Formula	Functional	Remark	E_form using solid Ru and CH4, H2O and H2 gases as references [eV]
Ru(CH2C(CH)CH2)(CO)3 adsorbed on the Al/Ru-terminated RuAl(110) surface	r2SCAN+rVV10//rev-vdW-DF2	the same calculation in rev-vdW-DF2 missed its lab check; a ligand is bound by another atom than usual; the slab's lower magnetic state isn't used	6.94